{"formula": "(CH3)3CNH2(a) → CH3C(CH2)(CH3)NH2(a) + H(a) on TiN(100)-N/Ti", "xc": "optB88-vdW//rev-vdW-DF2", "remark": "not checked against measurements", "reaction energy (each species adsorbed separately) [eV]": 0.79}
{"formula": "a-Ta2O5 with a surface OH coverage of 4.7 per nm²", "case": "reaction [C5H7O2]* + Ru(EtCp)2 → EtCp* + [C5H7O2]Ru(EtCp)* (Ru(EtCp)2 = bis(ethylcyclopentadienyl)ruthenium) at a full inhibitor layer of acetylacetone (enol) (bound by Hacac + OH* → C5H7O2* + H2O; 3.1 per nm²), supercell area of 1.27 nm²", "xc": "HSE06-D3(BJ)//r²SCAN+rVV10", "remark": "not checked against measurements; one patch of a glass that a learned potential made; the slab has a lower form", "reaction energy (from the separated reactants to the adsorbed products) [eV]": 2.70}
{"formula": "Si(100) (2×1) reconstructed surface with every dimer atom capped by one H", "case": "reaction Si-H* + SiMe3(NMe2) → Si-SiMe3* + HNMe2 (SiMe3(NMe2) = (dimethylamino)trimethylsilane), supercell area of 1.18 nm²", "xc": "ωB97M-V//r²SCAN+rVV10", "remark": "not checked against measurements", "reaction energy (from the separated reactants to the adsorbed products) [eV]": -0.23, "reaction energy (from the separated reactants to the separated products) [eV]": 0.10, "desorption energy of the gaseous product [eV]": 0.33}
{"formula": "CH3C(CH3)N(a) → CH3C(CH2)N(a) + H(a) on CoSi(100)-Co/Si", "xc": "rev-vdW-DF2", "remark": "not checked against measurements", "reaction energy (each species adsorbed separately) [eV]": 0.58}